First-principles data

Sc3BiSeTe5 in Cm by DFT-HSE06 -> computed smallest direct gap 1.402 eV
orthorhombic GeSi₅C₂ in Pmm2, #25, +3.6% uniaxial strain parallel to [100] by DFT-r2SCAN (remark: without LO-TO splitting) -> maximum zone-center phonon frequency (no LO-TO splitting) 652 cm-1
Ga2Al5Sb7 in R3m by DFT-PBEsol -> lowest zone-centre optic mode frequency (negative when imaginary) 27.04 cm-1
tetragonal LiKAl₂S₄ in I4̄, #82 by PET-MAD-S 1.6 (machine-learned potential) -> volume per atom 22.7 Å3/atom
La6N2O2SeS3 in Cm by SevenNet-0 (machine-learned potential) -> shear modulus (VRH average) 30.54 GPa, VRH Young's modulus 78.58 GPa, largest normal-mode wavenumber at the simulation cell's Brillouin-zone center 471.5 cm-1, mixing energy relative to La₃NOS₂ and La₃NOSe₂ in the C2/m structure 8.856 meV per atom, Poisson's ratio (Voigt–Reuss–Hill average) 0.286, polycrystalline longitudinal sound velocity 4.341 km s⁻¹
orthorhombic MoWCo₆ in Cmmm, #65 by PET-OMat-S (machine-learned potential) -> heat of formation 0.00 eV atom⁻¹
tetragonal MnPd₈ in I4/mmm, #139 by HSEsol -> computed band-gap energy 0.00 eV
tetragonal CaAg₄Zn₂ in I4/mmm, #139 by DFT-PBEsol (remark: without LO-TO splitting) -> maximum zone-center phonon frequency (no LO-TO splitting) 198 cm-1
tetragonal BeMgCd₂Se₄ in P4̄2m, #111 by DFT-PBEsol -> K0 56 GPa
Zr2MoPt in Fm-3m by PET-OMAD-S (machine-learned potential) -> lowest zone-centre optic mode frequency (negative when imaginary) 140.6 cm-1
tetragonal CuHg₂AlSe₄ in I4̄2m, #121 by DFT-PBEsol (remark: without LO-TO splitting) -> maximum zone-center phonon frequency (no LO-TO splitting) 330 cm-1
hexagonal Ca₃SeC₃ in P6̄m2, #187 by DFT-r2SCAN -> volume per atom 19.1 Å3/atom
rhombohedral RbBiSe₂ in R3̄m, #166 by DFT-PBEsol -> lowest zone-centre optic mode frequency (negative when imaginary) 56.23 cm-1, mean high-frequency relative permittivity 9.280, average lattice thermal conductivity at 300 K 1.609 W/m-K, κ_lat ⊥ c at 300 K 1.776 W/m-K, c-axis phonon thermal conductivity κph at T = 300 K 1.275 W/m-K, average κL at 300 K (isotopically pure) 1.615 W/m-K
trigonal MgThI₆ in P3̄1m, #162 by SevenNet-l3i5+D3(BJ) (machine-learned potential) -> heat of formation -1.45 eV atom⁻¹
ScInAl2N4 in R-3m by PET-OMAD-S (machine-learned potential) -> volume per atom 10.1 Å3/atom
Mo2Ru in P4/mmm by DFT-r2SCAN -> density 10.76 g/cc, average nearest-neighbor distance 2.680 Å, lattice parameter a 3.188 Å, c-axis lattice parameter 8.899 Å, ⟨d⟩ from the Mo site to its 8 NNs 2.702 Å
monoclinic ZnTa₂O₆ (zinc tantalate) in C2/m, #12 by AM05 -> computed smallest direct gap 4.044 eV [lab value: ZnTa2O6 (Pbcn): band gap = 4.36 eV]
PbSi5C2 in Amm2 by mBEEF -> density of states within about 0.2 eV of the Fermi energy 0.192 states/eV per atom
tetragonal Fe₅NiGa₂ in I4/mmm, #139, (100)-plane biaxial strain: -3% by vdW-DF-cx -> density of states within about 0.2 eV of the Fermi energy 0.751 states/eV per atom, spin polarization near the Fermi level -37.94 %, largest atomic spin magnetic moment 2.353 μB
TiSe2 in P21/m by AM05 -> density of states within about 0.4 eV of the Fermi energy 0.342 states/eV per atom
monoclinic Pb₂ZnSn₃Se₆ in C2/m, #12 by DFT-PBEsol (remark: without LO-TO splitting) -> maximum zone-center phonon frequency (no LO-TO splitting) 234 cm-1
Y2SnN in R-3m by DFT-PBEsol (remark: doubtful) -> intraband plasma frequency ωp (E ∥ c) 2.078 eV, ρλ along the c-axis 64.03 10⁻¹⁶ Ω m²
triclinic Hg₆S₂Te₃Se in P1, #1 by PET-MAD-S 1.6 (machine-learned potential) -> volume per atom 31.2 Å3/atom
rhombohedral Li₂CdZnAs₂ in R3m, #160 by DFT-PBEsol -> heat of formation -0.47 eV atom⁻¹